Simulation summary

a-SiOₓ with x = 1.5 and one extra Ir atom, ensemble mean over amorphous models, lowest-energy site in each / DD-PBE0 on r2SCAN geometries (remark: not checked against measurements; the glass is a bond-switching model) / ε(3+/2+) − E<sub>v</sub> 0.34 eV / ε(2+/1+) − E<sub>v</sub> 0.47 eV / ε(1+/0) − E<sub>v</sub> 2.56 eV / acceptor ionization energy (0/1-) 3.17 eV
Ru(0001), with a quarter layer of O in hcp hollows (2×2), C atom (in CH3; bonded to 3 H, and to Ru of the surface) of reacted Hf(MeCp)2Me(OMe) (split into C13H17HfO (on O) and CH3 (on Ru)), coverage 0.57 per nm² / PBEsol ΔSCF on r2SCAN+rVV10 geometries (remark: its lab check passed, but had no case like this; other products may be lower) / C 1s core-level binding energy (CLBE, Fermi-level reference, aligned to one measured peak) 282.69 eV
crystalline ZnTe (F-43m) containing 6.25 Li_Zn impurities per hundred Zn sites (1.1×10²¹ cm⁻³), regular array of uncharged dopant atoms, r2SCAN+rVV10-optimized cell of the undoped host, spin-orbit effects omitted / LAK on r2SCAN geometries (remark: not checked against measurements) / shift of the valence band maximum on doping, referenced to the host atomic cores 0.075 eV / band-unfolding weight of the VBM state 98 % / lithium character of the valence band edge 0.5 % / doping-induced conduction band edge shift (aligned at the host cores) 0.152 eV / fraction of spectral weight preserved at the conduction band edge 91 % / Li character at the bottom of the conduction band 0.2 %
adlayer of hfac on Al/Cu-terminated η2-CuAl(001) (axes b < c < a), 1.48 nm² cell, hfac: hexafluoroacetylacetonate / rev-vdW-DF2 (remark: at best metastable in rev-vdW-DF2; a forced packing, past saturation) / work function of the adsorbate-covered surface at 3.4 per nm² 4.98 eV / mean atoms-in-molecules (Bader) net charge per adsorbate at 3.4 per square nanometre -1.30 e
the gas-phase reaction HfCpCl3 → HfCpCl2 + Cl / a collision-limit estimate on ωB97M(2)//PBE0-D3(BJ) with Lindemann falloff (remark: not checked against measurements) / lg(k<sub>upper</sub> / s⁻¹) at 300 °C, 100 Pa of N<sub>2</sub> -28.0
Si–O bond scission in Si(OH)F<sub>2</sub>-OSiH<sub>3</sub>, a molecular model of SiO<sub>2</sub>, via acidic hydrolysis with H<sub>3</sub>O⁺ in water, associative attack at 1 molar etchant, with 2 more water molecules included explicitly / LC-ωPBE-D3(BJ)/SMD//B3LYP-D4 (remark: this method missed its lab check; probably too high, as the hydronium must stay beside the bond) / Gibbs free energy barrier at 25 °C (largest rise from the reactants or any preceding minimum) 75.2 kJ/mol / log₁₀(k<sub>TST</sub>/s⁻¹) per bond (25 °C, [etchant] = 1 M) -0.4
GaN(0001), with OH on three in four of the top Ga atoms and H2O on the rest, after adsorbing 3.8 HCl per nm², 1.05 nm² cell / r2SCAN+rVV10 (remark: a rebuilt layer, which a real surface needn't reach; the polar slab has an unscreened field; the starting surface has a lower form) / mean Bader charge of added H bonded to 1 N 0.41 e
α-cristobalite SiO2(101) with 4.9 single silanols per nm², surface O atom (bonded to H and Si, and to Al of the adsorbate; donating an H bond to O; level with the adsorbate-free surface's top heavy atom) beside intact adsorbed Al(iPr)3, coverage 0.61 per nm² / HSE06 ΔSCF on r2SCAN+rVV10 geometries (remark: its lab check passed, but had no case like this) / O 1s BE (vs. E<sub>vac</sub> of the adsorbate-free surface, one-point calibration to experiment) 539.26 eV / O 1s chemical shift referenced to the substrate's own O 1s line 1.31 eV